Calculated properties

NiIr5S8 (F-43m, no. 216)
functional: DFT (r2SCAN)
volume-normalized absorption cross section of a small nanosphere in water (400–700 nm): 11 μm²/μm³
volume-normalized absorption cross section of a small nanosphere in water (700–1350 nm): 11 μm²/μm³